| crystal | symmetry | case | method | remark | net spin moment [μB/atom] |
|---|---|---|---|---|---|
| MnAgZnIn | P4mm | -2.25% uniaxial strain along [110], other dimensions held | GGA-PBEsol | doubtful: it relaxed to a cell whose proportions differ from the given one's by over 8% | 0.67 |
| vanadium disulfide | R-3m, rhombohedral | - | HSE | - | 0.33 |